{"formula": "monoclinic HfSbS", "sg": "C2/m", "xc": "r2SCAN meta-GGA", "states at the Fermi level [per eV per atom]": 0.30}
{"formula": "tetragonal LaRhPdSn2", "sg": "P4/nmm", "xc": "r2SCAN meta-GGA", "states at the Fermi level [per eV per atom]": 0.49}